First-principles data

Compound; Space group; Functional; Remark; Result; expt.
tetragonal yttrium rhodium gallium silicide (Y₂Rh₄GaSi₃); #115; r²SCAN; -; "nearest neighbours (Rh–Si) 2.33 Å; nearest neighbours (Rh–Ga) 2.45 Å; nearest neighbours (Y–Rh) 3.11 Å"; -
LaNd3Al4O12; R32; r²SCAN; -; distance to the next valence band 0.08 eV; -
monoclinic sodium chromium uranium sulfide (Na₃Cr₂US₆); #12; r²SCAN; -; formation energy -1.4 eV per atom; -
tetragonal Ba₈Bi₄OF₂; #139; r²SCAN+rVV10; -; "hole mass (in the ab plane) 0.25 m_e; hole mass (along c) 5.6 m_e"; -
orthorhombic NaCmSiO₄; #62; r²SCAN; -; computed band gap 3.5 eV; -
trigonal SrCaPt₂Ga₂ intermetallic; #164; r²SCAN; -; "shear modulus 20.1 GPa; Young's modulus 54.8 GPa; Poisson ratio 0.36; density 8.11 g/cm³; hydrostatic bulk modulus 52.6 GPa; universal anisotropy index 1.3"; -
orthorhombic Rh₅Sn intermetallic; #65; r²SCAN; -; computed band gap with spin-orbit coupling 0.00 eV; -
GaVO3; Pnma; r²SCAN+U; -; volume 10 Å³ per atom; -
CaSnF6; Fm-3m; r²SCAN; -; "electron density of states mass 0.75 m_e; effective density of conduction states at 300 K 1.6e+19 per cm³; distance to the next conduction band 3.74 eV; hole mass 5.6 m_e; hole density of states mass 21 m_e; effective density of valence states at 300 K 2.4e+21 per cm³"; -
tetragonal SrMg₂In₂ intermetallic; #139; r²SCAN; metallic, and in good metals electrons carry most of the heat; "bulk over shear modulus 2.39; longitudinal sound speed 3.73 km/s; transverse sound speed 1.93 km/s; mean sound speed 2.17 km/s; Debye temperature 212 K; minimum lattice thermal conductivity 0.46 W/(m K)"; -
monoclinic Li₄Mn₃V(PO₄)₄; #6; r²SCAN+U; -; "field gradient Vzz (V) 1.08 ×10²¹ V/m²; field gradient's asymmetry (V) 0.76; quadrupole coupling size (V) 1.36 MHz; highest NQR line (V) 0.274 MHz"; -
stannite copper cadmium tin selenide; -; r²SCAN; -; "shear modulus 21.9 GPa; Young's modulus 58.7 GPa; Poisson ratio 0.34; density 5.70 g/cm³; hydrostatic bulk modulus 60.3 GPa; universal anisotropy index 0.97"; density = 5.77 g/cm³ (tetragonal, calculated from lattice parameters, X-ray)